DFT results

hexagonal ScAl3C3(0001)/rhombohedral KLaO2(0001) interface; r2SCAN+rVV10 with HSE06 band edges; E_v(film) - E_v(substrate): 4.99 eV; E_c(film) - E_c(substrate): 0.59 eV
tetragonal BaO2(001)/orthorhombic RuP2(101) interface; r2SCAN+rVV10 with HSE06 band edges; E_v(film) - E_v(substrate): -0.60 eV; E_c(film) - E_c(substrate): 2.21 eV
tetragonal SrO2(001)/cubic KTaO3(100) interface; r2SCAN+rVV10 with HSE06 band edges; E_v(film) - E_v(substrate): 0.33 eV; E_c(film) - E_c(substrate): 1.61 eV
F-43m CuBr(110) on I-42d ZnSnP2(110); r2SCAN+rVV10 with dielectric-dependent hybrid r2SCAN band edges (remark: not checked against measurements); E_v(film) - E_v(substrate): -0.47 eV; E_c(film) - E_c(substrate): 0.43 eV
trigonal Te(10-10)/orthorhombic Sr2GeSe4(100) interface; r2SCAN+rVV10 with HSE06 band edges; E_v(film) - E_v(substrate): 0.87 eV; E_c(film) - E_c(substrate): -1.35 eV
cubic Ge(100)/tetragonal MgSiAs2(001) interface, coincidence cell 2; r2SCAN+rVV10 (remark: this method missed its lab check); E_v(film) - E_v(substrate): 1.59 eV; E_c(film) - E_c(substrate): 0.52 eV
tetragonal Ga2AsP(100) [zincblende (110)]/tetragonal Zr3GeO8(101) interface; r2SCAN+rVV10 with HSE06 band edges; E_v(film) - E_v(substrate): 2.68 eV; E_c(film) - E_c(substrate): -1.27 eV
cubic ZnSe(110)/cubic LaP(100) interface; r2SCAN+rVV10 with HSE06 band edges; E_v(film) - E_v(substrate): -0.90 eV; E_c(film) - E_c(substrate): 1.36 eV
orthorhombic PdS2(001)/tetragonal WO3(001) interface; r2SCAN+rVV10 with HSE06 band edges; E_v(film) - E_v(substrate): 2.02 eV; E_c(film) - E_c(substrate): 1.27 eV
SiO2(001) [I-42d]/tetragonal Cu2WS4(001) interface; r2SCAN+rVV10 with HSE06 band edges; E_v(film) - E_v(substrate): -3.26 eV; E_c(film) - E_c(substrate): 2.27 eV
tetragonal YVO4(100)/rhombohedral GaGeTe(0001) interface; r2SCAN+rVV10 with HSE06 band edges; E_v(film) - E_v(substrate): -4.11 eV; E_c(film) - E_c(substrate): -0.46 eV
orthorhombic SrGa2Te4(010)/hexagonal InGaO3(10-10) interface; r2SCAN+rVV10 with HSE06 band edges; E_v(film) - E_v(substrate): 2.79 eV; E_c(film) - E_c(substrate): 0.34 eV
tetragonal Sr2TiO4(001)/cubic MgO(100) interface; r2SCAN+rVV10 with HSE06 band edges; E_v(film) - E_v(substrate): 0.36 eV; E_c(film) - E_c(substrate): -2.80 eV
tetragonal HfSiO4(100)/TiO2(110) [P42/mnm] interface; r2SCAN+rVV10 with HSE06 band edges; E_v(film) - E_v(substrate): -1.63 eV; E_c(film) - E_c(substrate): 2.29 eV
F-43m BN(100) on P21/m HfSe3(001); r2SCAN+rVV10 with HSE06 band edges; E_v(film) - E_v(substrate): -0.87 eV; E_c(film) - E_c(substrate): 4.10 eV
tetragonal ZnSiAs2(110)/tetragonal AlInP2(100) [zincblende (110)] interface, coincidence cell 2; r2SCAN+rVV10 with dielectric-dependent hybrid r2SCAN band edges (remark: not checked against measurements); E_v(film) - E_v(substrate): 0.59 eV; E_c(film) - E_c(substrate): -0.01 eV
tetragonal AlInP2(100) [zincblende (110)]/tetragonal ZnSnAs2(110) interface; r2SCAN+rVV10 with HSE06 band edges (remark: not checked against measurements); E_v(film) - E_v(substrate): -0.88 eV; E_c(film) - E_c(substrate): 0.67 eV
cubic GaSb(100)/tetragonal AlInAs2(001) [zincblende (100)] interface, coincidence cell 4; r2SCAN+rVV10 with HSE06 band edges (remark: not checked against measurements); E_v(film) - E_v(substrate): 0.85 eV; E_c(film) - E_c(substrate): 0.06 eV
rhombohedral B6P(10-11)/cubic MgO(100) interface; r2SCAN+rVV10 with HSE06 band edges; E_v(film) - E_v(substrate): -0.68 eV; E_c(film) - E_c(substrate): -4.17 eV
I4/mmm Ba4Sb2O(001) on F-43m GaSb(100); r2SCAN+rVV10 with HSE06 band edges; E_v(film) - E_v(substrate): -0.69 eV; E_c(film) - E_c(substrate): -0.35 eV
I4/mmm Sr3Ti2O7(001) on P-4m2 Si3Ge(110) [diamond structure (100)]; r2SCAN+rVV10 with HSE06 band edges; E_v(film) - E_v(substrate): -3.37 eV; E_c(film) - E_c(substrate): -0.74 eV
tetragonal Ga2AsP(100) [zincblende (110)]/cubic GaP(110) interface; r2SCAN+rVV10 with HSE06 band edges (remark: not checked against measurements); E_v(film) - E_v(substrate): 0.37 eV; E_c(film) - E_c(substrate): -0.08 eV
Fd-3m Si(110) on R3m BaTiO3(11-20); r2SCAN+rVV10 with HSE06 band edges; E_v(film) - E_v(substrate): 3.00 eV; E_c(film) - E_c(substrate): 0.45 eV
orthorhombic Ge2ON2(110)/cubic ZnAl2O4(111) interface; r2SCAN+rVV10 with HSE06 band edges; E_v(film) - E_v(substrate): 0.40 eV; E_c(film) - E_c(substrate): -1.18 eV